zinc-blende GaAs in F-43m, No. 216, Os(Ga) defect, charge 0, spin 1/2, about C3v symmetry, nucleus: Ga with 4 As at 2.45 to 2.46 Å, 4.09 Å from the atom with the most spin, mean of 3 alike by DD-PBE0 on HSE06 geometries (remark: sensitive to the k-mesh) -> Voronoi spin population of the atom 0.036 electrons
B1 N1 in P63mc, No. 186, wurtzite-type, stretched along [10-10] with transverse and shear stresses relaxed to zero by RPBE -> tensile stress (true) at 10.8% extension 61.7 GPa, tensile stress (true) at 11.7% extension 61.8 GPa, tensile stress (true) at 12.1% extension 61.1 GPa, tensile stress (true) at 12.5% extension 59.1 GPa
tetragonal SrTiO3 in I4/mcm, No. 140, vanadium atom occupying a Ti lattice site, charge -1, spin 1, about C1 symmetry, nucleus: V with 6 O at 1.96 to 2.03 Å, part of the defect and with the most spin by HSE06 (remark: transition-metal guests' couplings missed their lab check; some of the distortion may be the host's own; the orbital term is left out, and may be large) -> ⁵¹V isotropic HFCC -125 MHz, A_dip(⁵¹V) (A∥ = A_iso + 2A_dip) 49.5 MHz
gas-phase dissociative ionization of the MoCl5–pyridine complex to MoCl5⁺, free neutral pyridine and 2 electrons, py: pyridine by r2SCAN-D4//ωB97X-D3(BJ) (remark: not checked against measurements) -> thermodynamic energy threshold E_thr at 0 K 9.99 eV
monoclinic Ga2O3, nearest-neighbor Sn(Ga)–Zn(Ga) pair, charge-state-specific ground-state geometry by r²SCAN (remark: the pair may not be bound; the supercell may bias an open shell's anisotropy; not checked against measurements) -> minimum eigenvalue of the elastic dipole tensor P(q = +2), electron chemical potential at the VBM (positive for a defect that expands the host) 8.5 eV, intermediate principal value of the elastic dipole tensor (positive = expansive) for charge state +2, Fermi level at the VBM 11.9 eV, maximum eigenvalue of the elastic dipole tensor Pij for q = +2 and EF = E_VBM (positive = expansive) 13.4 eV
a-GaZnO (Ga:Zn = 1:1), Zn atom (bonded to 4 O at 1.88 to 2.13 Å), melt-quench model no. 5, without defects by r²SCAN (remark: such values missed their lab check; a learned potential made the glass) -> ⁶⁷Zn quadrupole coupling constant (C_Q) 30.8 MHz, ηQ 0.72
isolated S adatom on Pd(111) by RPBE (remark: the same calculation in r2SCAN+rVV10 missed its lab check on barriers; the slab's magnetism may be an artefact) -> surface migration energy by the hopping mechanism, easiest direction 0.355 eV
4H polytype of SiC (P6₃mc) in which magnesium occupies 1.56% of the silicon sites (7.6×10²⁰ dopants per cm³), periodically repeated neutral dopants, k site coordinated by 4 C, r2SCAN lattice constants of the pristine host, site symmetry 3m, no SOC by HSE06 on r2SCAN geometries (remark: not checked against measurements; another form is close in energy, and other methods may prefer it) -> VBM shift upon doping, with host-core alignment -0.030 eV, spectral weight retained by the valence band edge 82 %, Mg share of the VB edge 0.5 %, valence band edge spin splitting (minority minus majority) -0.101 eV, ΔE_CBM (doped minus undoped, host cores aligned) 0.034 eV, CBM spectral weight 99 %
regular Si-Si bond with added Cl near the interface of SiO2 on Si0.75Ge0.25(001) strained to Si, 1.6 Å from interface 1 on the Si0.75Ge0.25 side by HSE06 (remark: one site in one model; the passivant doesn't stay bonded at the defect; the defect moves or rebonds away from this site; its depth differs with its charge) -> spin-only total magnetic moment of the supercell, charge state 0 1 Bohr magnetons, shortest interatomic distance from the Cl atom to a bonded neighbour, Si, charge state 0 2.066 Å, Q(Cl) from IAO analysis, charge state 0 -0.26 e, peak single-atom spin from Hirshfeld population analysis, on Ge, in the 0 charge state 0.51 Bohr magnetons
reaction Al(iPr-amd)Cl2* → Al(iPr-amd)Cl* + Cl* on Al-terminated NiAl(100), iPr-amd: N,N'-diisopropylacetamidinate by rev-vdW-DF2 -> TS Al···Cl distance (bond cleavage) 3.19 Å, TS imaginary mode frequency with a frozen slab (absolute value) 80 1/cm, transition-state net Bader charge of the adsorbate -3.16 e, ΔE_ZPE‡ for the forward reaction -0.03 eV
a-InZnO (In:Zn = 1:2), O atom (bonded to 1 In and 3 Zn; 3.28 Å from the defect) at an O vacancy holding one H (charge -1; as H on metal; the missing O was bonded to 5 Zn; nearest metals Zn at 1.8 Å, Zn at 1.9 Å, Zn at 2.1 Å, Zn at 2.2 Å and Zn at 2.3 Å) by HSE06 on r2SCAN geometries (remark: such values missed their lab check; a learned potential made the glass; it may ionize in a larger cell; metals trap two of the electrons, and in HSE06 such forms are almost never as stable as charge +1) -> ¹⁷O QCC (C_Q) -1.47 MHz
hydroxylated m-ZrO2(001) slab with 7.5 bridge-bonded OH per nm² of surface, Hf atom (in C7H11HfN; bonded to N and 5 C, and to 3 O of the surface) of the adsorbed product of the step O-H* + O-Hf(C5H5)(NMe2)2* → (O)2Hf(C5H5)(NMe2)* + HNMe2 (earlier: HfCp(NMe2)3 binds at O-H and loses NMe2 as HNMe2), adsorbed at an areal density of 0.93/nm² by HSE06 ΔSCF on r2SCAN+rVV10 geometries (remark: not checked against measurements; the product may have lower forms; less sure for a transition metal in a compound) -> Hf 4f7/2 core-level shift relative to Hf bonded to 3 N and 5 C in gas-phase HfCp(NMe2)3 0.79 eV
bare Rh(111) surface, ordered monolayer of the carboxylic acid C7H5F9O2 (R-COOH → RCOO* + ½ H2, R = 1H,1H,2H,2H-perfluorohexyl), Γ = 2.3 molecules nm⁻², 1/cell by rev-vdW-DF2 (remark: this kind of calculation missed its lab check) -> d_SAM (top uncoated-surface atom to top adsorbate atom, excl. H) 8.5 Å
an extra Pt atom in amorphous Ta50N32O18, relaxed from the largest voids, mean over sites by r²SCAN (remark: a learned potential made the glass) -> Pt Bader charge in the transition state for the lowest-barrier migration hop -0.98 e, Bader volume of Pt at the saddle point of the lowest-barrier hop 23.9 Å^3, magnetic moment of Pt at the saddle point of the lowest-barrier hop 0 Bohr magnetons, shortest interatomic distance to Pt at the saddle point of the minimum-barrier jump 2.22 Å
S3 Se1 Zn4 in P-43m, No. 215, Nb(Zn) defect, atomically ordered alloy by r2SCAN with HSE06 band edges (remark: less sure for a partly filled d or f shell; an unsure finite-size correction; the host's gap may be too narrow) -> (3+/2+) CTL above the VBM 0.31 eV, (3+/2+) CTL below the CBM 2.72 eV
Y/Gd co-doped HfO2 (6.25/6.25 cat.%, antipolar o-phase, Pbca) with 3.12% of its O sites vacant for charge balance, zero external stress, random alloy modelled by one Hf28Y2Gd2O62 SQS by HSE06 on r2SCAN+rVV10 geometries (remark: not checked against measurements) -> total energy difference with respect to the polar Pca2_1 polymorph -0.9 meV per formula unit
4H-SiC in P63mc, No. 186, nearest-neighbor Be(Si)–P(Si) pair, 4H polytype, charge 0, spin 1/2, on the hexagonal site of Si and the quasi-cubic site of Si, about C1 symmetry, nucleus: C with 4 Si at 1.89 to 1.90 Å, 2.96 Å from the atom with the most spin by HSE06 -> principal ¹³C hyperfine coupling constant of smallest magnitude 5.29 MHz, ¹³C hyperfine principal value A2 (intermediate in magnitude) 5.50 MHz, A(¹³C) principal value (largest in magnitude) 26.0 MHz, part of the ¹³C hyperfine constant a_iso due to core-electron spin polarization -7.54 MHz
ZrSi2 in Cmcm, Hf migration by the vacancy mechanism, on Zr's site, paired with a vacancy of Zr, axes c < a < b by PBEsol on r2SCAN geometries (remark: not checked against measurements; activation energies built on it missed their lab check) -> migration barrier within the (010) plane 5.54 eV, Em (3D), upper bound 6.11 eV, E_saddle,max (solute hops) − E_min (solute–vacancy pair) 5.43 eV
non-crystalline Ti45Si30N25, melt-and-quench method by LDA on PBEsol geometries (remark: a learned potential made the glass) -> density of states at the Fermi energy N(EF) 0.49 states/(eV atom)
reaction MoHCp(CO)3* → MoCp(CO)3* + H* on Mo(110) precovered with 9.1 CO per nm², periodic surface cell of 1.75 square nanometres by r2SCAN+rVV10//rev-vdW-DF2 (remark: the same calculation in rev-vdW-DF2 missed its lab check on clean surfaces' barriers; any barrier to entering the layer is left out) -> Ea,app (from the gas-phase reactant) -4.49 eV
clean Ni(111) surface, C atom (in C6H18N3Ti; bonded to 3 H and N; one of 6 alike) of the adsorbed product of the step Ti(NMe2)4 → Ti(NMe2)3* + NMe2*, adsorbed at an areal density of 1.20/nm² by r2SCAN ΔSCF on r2SCAN+rVV10 geometries (remark: not checked against measurements; the product may have lower forms) -> initial-state part of the C 1s shift (relative to C bonded to 3 H and N in gaseous Ti(NMe2)4, a mean over 8 such atoms, after adding the adsorbate-free surface's work function) 1.58 eV
clean β-Si3N4(0001) surface, band of the N-C stretch of CH2 bonded to C and N (mixed with the N-C stretch of CH3 bonded to N; the highest in wavenumber of 4 such; one mode per cell) at the reacting site after the step Hf(NEtMe)4 → Hf(NEtMe)3* + NEtMe*, slab model with a cell area of 1.5 nm² by PBEsol (remark: the product may have lower forms) -> bond length averaged over the stretching bonds 1.447 Å
Ni-Al compound Ni2Al3 in P-3m1, No. 164, vacancy-assisted Ti migration, replacing aluminum, with an aluminum-site vacancy as its partner by PBEsol on r2SCAN geometries (remark: not checked against measurements) -> Eb(solute–vacancy), with Eb > 0 for attraction 0.19 eV
AlN in the zinc blende structure with P on 8.33% of anion sites, variable-cell relaxation to zero stress, Al48P4N44 supercell by HSE06 on r2SCAN+rVV10 geometries (remark: this method missed its lab check) -> computed energy band gap (counting any defect levels) 2.5 eV